When the neutral point defect Va_O (site 2 of 3) in VTi₃O₈ (Cmmm) (24-atom cell, from the pure elements) is calculated with PBEsol, the E_f is 4.37 eV. We ran PET-OMat-S (machine-learned potential) on the neutral point defect Co_Be in CsCl-type CoBe (32-atom cell, Co-rich) and found that its E_f is 0.63 eV. When the neutral point defect Va_Ru (next to 8 Al, 1 Pt and 5 Ru) in Al₅NiPt₂Ru₂ (P4mm) (40-atom cell, from the pure elements) is calculated with r²SCAN (remark: doubtful: it includes the strain energy of another functional's geometry), the E_f is 1.77 eV. When the neutral point defect Va_N (next to 3 Si and 1 Zn) in zinc silicon nitride (P3m1) (36-atom cell, from the pure elements) is calculated with PET-OMat-S+D3(BJ) (machine-learned potential), the E_f is 4.58 eV. When the neutral point defect Va_O (next to 3 Sn) in Sn₃SiO₈ (Cmmm) (24-atom cell, from the pure elements) is calculated with PBEsol, the E_f is 4.15 eV. When the neutral point defect Ga_S in a sheet of gallium monosulfide (36-atom cell, S-rich) is calculated with PBE, the E_f is 4.82 eV. We ran PET-MAD-S 1.6 (machine-learned potential) on the neutral point defect Va_B (8-fold site) in LaB₄C₂ (Amm2) (28-atom cell, from the pure elements) and found that its E_f is 1.04 eV. When a neutral P-on-As antisite in Al2PAs (R3m) (under +4.5% of biaxial strain in the (0001) plane ({111} on the underlying cubic axes), 28-atom cell, from the pure elements) is calculated with PBEsol, the E_f is -0.15 eV. When a neutral Ca interstitial in CaV2O6 (C2/m) (27-atom cell, from the pure elements) is calculated with PW91 (remark: doubtful: it includes the strain energy of another functional's geometry), the E_f is -3.86 eV. When a neutral N vacancy in willemite-II Si3N4 (I-43d) (28-atom cell, Si-rich) is calculated with MACE-MPA-0+D3(BJ) (machine-learned potential), the E_f is 2.55 eV. When the neutral point defect Zr_Si (site 1 of 3) in ZrSiC₂ (P3m1) (36-atom cell, from the pure elements) is calculated with r2SCAN+rVV10 (remark: doubtful: it includes the strain energy of another functional's geometry), the E_f is -1.19 eV. When the neutral point defect Va_P (next to 3 Os and 6 Ti) in OsTiP (P31m) (27-atom cell, from the pure elements) is calculated with PET-MAD-S 1.6 (machine-learned potential), the E_f is 3.79 eV. When a neutral Al-on-As antisite (next to 4 Ga) in Ga2AlAs3 (P3m1) (24-atom cell, from the pure elements) is calculated with r²SCAN (remark: doubtful: it includes the strain energy of another functional's geometry), the E_f is 2.50 eV. When a neutral H interstitial in TiMoPd2Si4 (P4/mmm) (32-atom cell, from the pure elements) is calculated with PET-MAD-S 1.6 (machine-learned potential), the E_f is 0.98 eV. When the neutral point defect Va_Cu (next to 4 Al, 2 Cu and 6 Ni) in Al₂Cu₃Ni₃ (P4̄m2) (32-atom cell, from the pure elements) is calculated with PET-OMat-S (machine-learned potential), the E_f is 1.24 eV. We ran optB88-vdW on the neutral point defect Va_Ti (next to 6 Al, 4 Ga and 2 Ti) in AlGaTi (I4₁md) (24-atom cell, from the pure elements) (remark: doubtful: it includes the strain energy of another functional's geometry) and found that its E_f is 1.62 eV. When the neutral point defect Biᵢ in half-Heusler lanthanum platinum bismuthide (24-atom cell, from the pure elements) is calculated with PBE (remark: doubtful), the E_f is 2.82 eV. We ran PBE on a neutral N vacancy (site 2 of 6) in Ga5AlN6 (Cm) (36-atom cell, from the pure elements) and found that its E_f is 3.68 eV. We ran PBEsol on the neutral point defect Va_S (site 2 of 4) in a sheet of Mo₃S₄Se₂ (27-atom cell, from the pure elements) and found that its E_f is 2.95 eV. When the neutral point defect Mg_Zn (site 2 of 3) in ZnMgO₂ (C2) (36-atom cell, from the pure elements) is calculated with PBEsol, the E_f is -2.38 eV. When the neutral point defect Va_N in NbTaN₂ (P6̄m2) (36-atom cell, from the pure elements) is calculated with LDA, the E_f is 5.42 eV. We ran PBE+D3 on the neutral point defect Va_P in Ga₄As₃P (P4̄3m) (32-atom cell, from the pure elements) (remark: doubtful: it includes the strain energy of another functional's geometry) and found that its E_f is 3.58 eV. When the neutral point defect Va_Se in MoWS₃Se (P3m1) (24-atom cell, from the pure elements) is calculated with PBE (remark: doubtful: it includes the strain energy of another functional's geometry), the E_f is 2.23 eV. When the neutral point defect In_Sb (site 5 of 6) in Al₅In₂AsSb₆ (P1) (28-atom cell, from the pure elements) is calculated with PET-MAD-S 1.6 (machine-learned potential), the E_f is 2.18 eV. When the neutral point defect Va_O in zinc blende cadmium monoxide (32-atom cell, O-rich) is calculated with PBE (remark: doubtful), the E_f is 2.29 eV. When the neutral point defect Hᵢ in B1 caesium fluoride (32-atom cell, F-rich) is calculated with PBEsol+D3(BJ) (remark: doubtful: it includes the strain energy of another functional's geometry), the E_f is 3.00 eV. When the neutral point defect Te_Sb (site 2 of 3) in BiSb₃S₂Te₄ (P1) (30-atom cell, from the pure elements) is calculated with MACE-MPA-0 (machine-learned potential) (remark: doubtful: it relaxed to a cell whose proportions differ from the given one's by over 8%), the E_f is 0.77 eV. We ran SevenNet-0 (machine-learned potential) on a neutral Ta vacancy in TaMoN2 (P-3m1) (36-atom cell, from the pure elements) and found that its E_f is 0.86 eV. We ran PBE on the neutral point defect Zn_Mg in Zn₃MgO₄ (P3m1) (32-atom cell, from the pure elements) and found that its E_f is 2.38 eV. We ran PBE+D3(BJ) on the neutral point defect Liᵢ in rutile germanium(IV) oxide (P4₂/mnm) (24-atom cell, Ge-rich) (remark: doubtful: it includes the strain energy of another functional's geometry) and found that its E_f is -0.15 eV. When the neutral point defect Cᵢ in MoGeSi (I4mm) (27-atom cell, from the pure elements) is calculated with LDA (remark: doubtful: it includes the strain energy of another functional's geometry), the E_f is 3.47 eV. We ran PBE on the neutral point defect Va_Ta in Ta₄ZrC₅ (I4/m) (30-atom cell, from the pure elements) (remark: doubtful: it includes the strain energy of another functional's geometry) and found that its E_f is 4.64 eV.